Simulation summary

Task: estimate the hybrid DFT (HSE06) result for ordered Mg₀.₅Cd₀.₂₅Zn₀.₂₅O (Pm, monoclinic).
Answer: theoretical largest eigenvalue gap in the neighborhood of the Fermi level 2.772 eV and theoretical energy gap between occupied and unoccupied states 2.772 eV